vdW-DF2 predicts that B_C (site 2 of 3) in titanium tungsten carbide (Ti₄W₄C₅) (R3m) (1/10 substitution) has a substitution energy E_sub of 0.39 eV.

DFT-r2SCAN gives Bi_W (next to 6 Se) in TaWSSe₃ (P3m1) (1/6 substitution) (remark: doubtful: it includes the strain energy of another functional's geometry) a substitution energy E_sub of 4.18 eV.

BEEF-vdW gives Si substituting for Ga in In2GaAl3As6 (P1) (1 in 4) (remark: doubtful: it includes the strain energy of another functional's geometry) a substitution energy E_sub of 1.33 eV.

DFT (LDA) gives Zn_Al in calcium aluminum selenide (Ca₂Al₂Se₅) (P3̄m1) (1/8 substitution) (remark: doubtful: it includes the strain energy of another functional's geometry) a substitution energy E_sub of 1.36 eV.

TM predicts that As_Si (site 6 of 6) in PdSi₃P₂ (P1) (1/18 substitution) has a substitution energy E_sub of 1.02 eV.

DFT-PBEsol gives Zr_Y in B2 YIn (Pm3̄m) (1/16 substitution) a substitution energy E_sub of 0.86 eV.

rev-vdW-DF2 gives Ta substituting for Y (14-fold site) in Y6NiIn2 (P-62m) (1 in 18) (remark: doubtful: it includes the strain energy of another functional's geometry) a substitution energy E_sub of 1.18 eV.

DFT (LDA) gives Ag_Cu in stannite-type Cu₂ZnSnSe₄ (1/8 substitution) (remark: doubtful: it includes the strain energy of another functional's geometry) a substitution energy E_sub of 0.31 eV.

DFT-PBEsol gives Sb_Sn (site 2 of 3) in Pb₃Sn₃SSe₅ (P3m1) (1/12 substitution) (remark: doubtful) a substitution energy E_sub of 0.90 eV.

DFT-PBEsol predicts that Sn substituting for Ga (site 4 of 7) in Ga7P3As4 (Imm2) (1 in 14) has a substitution energy E_sub of 1.53 eV.

BEEF-vdW gives Ge_V in V₃Co intermetallic (Pm3̄n) (1/24 substitution) a substitution energy E_sub of -0.14 eV.

DFT-HSE06 gives O_Cl (2-fold site) in potassium manganese chloride (KMnCl₃) (I4/mcm) (1/24 substitution) a substitution energy E_sub of 1.67 eV.

MACE-MPA-0 (machine-learned potential) predicts that Au_Pt (12-fold site) in CoPt₂ intermetallic (P6̄2m) (1/18 substitution) has a substitution energy E_sub of 0.66 eV.

DFT-HSE06 gives Cd_In (next to 4 S) in ordered In₃Se₁.₅S₂.₅ (R3m) (1/12 substitution) (remark: doubtful: the cells may differ in a second way, such as a distortion that only some of them made, so their differences needn't come from the stated change) a substitution energy E_sub of -1.27 eV.

PET-MAD-S 1.6+D3(BJ) (machine-learned potential) gives Br substituting for Te (site 2 of 4) in AuGa5Te8 (C2) (1 in 16) a substitution energy E_sub of -0.51 eV.

DFT-PBEsol gives Pt_Au (site 2 of 3) in Sr₂Au₄InSn₃ intermetallic (C222) (1/12 substitution) a substitution energy E_sub of -0.36 eV.

DFT-HSE06 predicts that Pd_Ni (site 1 of 2) in Ni₃Al₂ intermetallic (Fdd2) (1/18 substitution) (remark: doubtful: it includes the strain energy of another functional's geometry) has a substitution energy E_sub of -0.48 eV.

WC predicts that Au substituting for In in zinc-blende InAs (F-43m) (1 in 16) (remark: doubtful: it includes the strain energy of another functional's geometry) has a substitution energy E_sub of 1.24 eV.

SevenNet-l3i5 (machine-learned potential) gives La_Sr (5-fold site) in Sr₅InGa₅ intermetallic (P6̄m2) (1/15 substitution) a substitution energy E_sub of -0.30 eV.

DFT (LDA) predicts that P_As in nickel gallium arsenide (Ni₇GaAs₂) (I4/mmm) (1/10 substitution) (remark: doubtful: it includes the strain energy of another functional's geometry) has a substitution energy E_sub of -1.09 eV.

SOGGA gives Ge_Sb in In₂Ga₂As₃Sb (Fmm2) (1/4 substitution) a substitution energy E_sub of 0.61 eV.

DFT-r2SCAN predicts that Ta_V in hafnium titanium vanadium germanide (HfTiV₂Ge₂) (I4mm) (1/10 substitution) has a substitution energy E_sub of 0.18 eV.

SevenNet-0 (machine-learned potential) predicts that Ni_Cr in WCr₂ intermetallic (Fd3̄m) (1/16 substitution) has a substitution energy E_sub of -0.19 eV.

DFT-HSE06 predicts that Sn_Pt (next to 6 Te) in platinum telluride (Pt₂Te₃) (R3̄m) (1/16 substitution) (remark: doubtful: it includes the strain energy of another functional's geometry) has a substitution energy E_sub of 1.52 eV.

DFT (LDA) predicts that B_Sn in stannite-type Cu₂HgSnSe₄ (1/4 substitution) (remark: doubtful: it includes the strain energy of another functional's geometry) has a substitution energy E_sub of 1.14 eV.

PET-OMat-S (machine-learned potential) predicts that Ge_P in Sr₂CaP₂O₈ (R3̄m) (1/8 substitution) has a substitution energy E_sub of 4.37 eV.

DFT (LDA) predicts that Sn_In (next to 3 As and 1 P) in In₄Ga₃P₃As₄ (Cm) (1/12 substitution) (remark: doubtful: it includes the strain energy of another functional's geometry) has a substitution energy E_sub of 0.61 eV.

r2SCAN+SOC gives Bi substituting for Si (4-fold site) in Ca2MgCu4Si3 (P-4m2) (1 in 12) a substitution energy E_sub of 0.22 eV.

r2SCAN+rVV10 predicts that Fe_Pt (site 1 of 5) in platinum gold antimonide (Pt₁₂AuSb₃) (P4/mmm) (1/24 substitution) (remark: doubtful: it includes the strain energy of another functional's geometry) has a substitution energy E_sub of -0.50 eV.

TM predicts that Tl substituting for Sn (site 1 of 5) in Sn5Ge2Si5 (P1) (1 in 10) (remark: doubtful: it includes the strain energy of another functional's geometry) has a substitution energy E_sub of 1.02 eV.

MACE-MPA-0+D3(BJ) (machine-learned potential) predicts that Cu_Ge in chalcopyrite ZnGeP₂ (1/8 substitution) has a substitution energy E_sub of 1.02 eV.

SevenNet-l3i5 (machine-learned potential) gives Pt_Sn in strontium tin oxide (Sr₂SnO₄) (P4₂/ncm) (1/4 substitution) a substitution energy E_sub of 3.67 eV.